Calculations on tetragonal BeCdPb2As4 (space group #82) with DFT-r2SCAN yield a density of states within about 0.2 eV of the Fermi level of 0.059 states/eV per atom.
With LAK, we obtain for tetragonal La4Ag3Au (space group #123) (at p = 2 GPa) a density of states within about 0.2 eV of the Fermi level of 0.944 states/eV per atom.
With v2-sregTM, we obtain for rhombohedral YPd4Cu2Si (space group #166) ((0001) biaxial strain, ε = +0.75%) a density of states within about 0.2 eV of the Fermi level of 0.475 states/eV per atom.
With r²SCAN+D3(BJ), we obtain for trigonal PbGe3C2 (space group #156) ((11-20)-plane biaxial strain: -2.25%, cell clamped out of plane) a density of states within about 0.2 eV of the Fermi level of 0.101 states/eV per atom.
Calculations on tetragonal Sc2Ag2Cu2InSn (space group #115) with vdW-DF3-opt1 yield a density of states within about 0.2 eV of the Fermi level of 0.240 states/eV per atom.
With WC, we obtain for trigonal RhCu5 (space group #164) a density of states within about 0.2 eV of the Fermi level of 0.544 states/eV per atom.
Calculations on orthorhombic AgCoNi2 (space group #44) with DFT-PBEsol yield a density of states within about 0.2 eV of the Fermi level of 1.285 states/eV per atom, a mean Fermi velocity of 2.094 10⁵ m/s, a spin polarisation near the Fermi level of -74.61 % and a largest spin moment on one atom of 1.721 μB.
Calculations on orthorhombic LaPtGe2 (space group #63) (uniaxial strain ε = +1.2% along [010]) with DFT-PBEsol yield a density of states within about 0.2 eV of the Fermi level of 0.358 states/eV per atom, an energy relative to the unstrained cell of 1.028 meV/atom and a uniaxial stress, positive in tension of 1.326 GPa.
With OFR2, we obtain for orthorhombic LaY2RhPd2Al3 (space group #38) (uniaxial [001] strain of +3%, laterally clamped) a density of states within about 0.2 eV of the Fermi level of 0.732 states/eV per atom.
Calculations on rhombohedral Sc4FePd2Zn (space group #166) with DFT (LDA) yield a density of states within about 0.2 eV of the Fermi level of 0.620 states/eV per atom.
With DFT-r2SCAN, we obtain for tetragonal Rh3Pt (space group #139) a density of states within about 0.2 eV of the Fermi level of 1.404 states/eV per atom.
With OFR2, we obtain for tetragonal WFe6Ir (space group #123) a density of states within about 0.2 eV of the Fermi level of 0.794 states/eV per atom, a spin polarisation near the Fermi level of -2.53 % and a largest spin moment on one atom of 2.698 μB.